Computed values

Q: What does r2SCAN+rVV10 give for a surface Ni atom (bonded to 4 Si, and to Cl and Hf of the adsorbate; 0.3 Å above the adsorbate-free surface's top heavy atom) beside intact adsorbed HfCl4 on bare (010) surface of NiSi (space group Pnma, b < a and b < c) (at a coverage of 0.89/nm²) (remark: the thin slab distorts; the surface is metastable, as it has a lower form)?
A: The shortest Ni–Si bond length is 2.25 Å, the maximum bond distance r_max(Ni–Si) is 2.35 Å, the Ni–Cl(ads) bond length is 2.34 Å and the Ni–Hf(ads) bond length is 3.07 Å.